[r²SCAN] Fe1 Pt4 [I4/m], (231)-oriented surface: work function = 5.15 eV